Within HSE06, Zr on Al's site next to a vacancy of Al in wurtzite AlN (P63mc) (in its lowest form at each charge) (remark: not checked against measurements) is found to have a relaxation volume (charge -2, Fermi level at the valence band top) of 10.8 Å³, a relaxation volume (charge -2, Fermi level at the conduction band bottom) of -3.2 Å³, a slope of the formation energy with tensile biaxial strain in the (001) plane (charge -2, Fermi level at the valence band top) of -651 meV/%, a slope of the formation energy with tensile strain under uniaxial stress along [100] (charge -2, Fermi level at the valence band top, minimum over orientations) of -250 meV/% and a slope of the formation energy with tensile strain under uniaxial stress along [100] (charge -2, Fermi level at the valence band top, maximum over orientations) of -222 meV/%.
Within r2SCAN, In on Al's site in RuAl (Pm-3m) is found to have a relaxation volume (216-site supercell) of 7.1 Å³, a distance from the defect atom to the nearest Ru atom of 2.65 Å and a Bader charge of the In defect atom of 0.53 e.
Within r2SCAN, the Cu<sub>Zr</sub> defect in monoclinic zirconia (in its lowest form at each charge) (remark: not checked against measurements) is found to have a relaxation volume (charge -3, Fermi level at the valence band top) of 9.4 Å³, a relaxation volume (charge -3, Fermi level at the conduction band bottom) of 9.0 Å³, a slope of the formation energy with tensile biaxial strain in the (001) plane (charge -3, Fermi level at the valence band top) of -191 meV/% and a slope of the formation energy with tensile strain under uniaxial stress along [100] (charge -3, Fermi level at the valence band top) of -148 meV/%.
The Mg<sub>Al</sub> defect in Al3 Ni2 (P-3m1, no. 164) (the 1a Al site) was studied in r2SCAN, where its relaxation volume (180-site supercell) equals 4.1 Å³, its distance from the defect atom to the nearest Ni atom equals 2.48 Å and its Bader charge of the Mg defect atom equals 1.58 e.
Within r2SCAN, the S<sub>N</sub> defect in β-silicon nitride (P6<sub>3</sub>/m, no. 176) (in its lowest form at each charge) (remark: not checked against measurements) is found to have a relaxation volume (charge +1, Fermi level at the valence band top) of 11.7 Å³, a relaxation volume (charge +1, Fermi level at the conduction band bottom) of 14.0 Å³, a slope of the formation energy with tensile biaxial strain in the (001) plane (charge +1, Fermi level at the valence band top) of -407 meV/% and a slope of the formation energy with tensile strain under uniaxial stress along [100] (charge +1, Fermi level at the valence band top) of -118 meV/%.
The Cl<sub>i</sub> defect in titanium nitride (Fm-3m, no. 225) (another low site, Cl takes a site of N and pushes that atom out, Cl next to 6 Ti and 10 N, host N displaced off the lattice sites, 0.13 Å from the nearest ideal N site) was studied in r2SCAN (remark: rough, from a coarse k-mesh), where its relaxation volume equals 23.7 Å³.
Interstitial Pt in wurtzite GaN (P63mc) (in its lowest form at each charge) was studied in DD-r2SCAN (remark: not checked against measurements), where its relaxation volume (charge +1, Fermi level at the valence band top) equals 22.2 Å³, its relaxation volume (charge +1, Fermi level at the conduction band bottom) equals 28.2 Å³, its slope of the formation energy with tensile biaxial strain in the (001) plane (charge +1, Fermi level at the valence band top) equals -471 meV/%, its slope of the formation energy with tensile strain under uniaxial stress along [100] (charge +1, Fermi level at the valence band top, minimum over orientations) equals -182 meV/% and its slope of the formation energy with tensile strain under uniaxial stress along [100] (charge +1, Fermi level at the valence band top, maximum over orientations) equals -133 meV/%.
C diffusing interstitially in purple plague (Fm-3m, no. 225) (at the highest saddle for diffusion in three dimensions, C next to 2 Al and 1 Au) was studied in r2SCAN (remark: rough, from a coarse k-mesh), where its relaxation volume equals 9.9 Å³.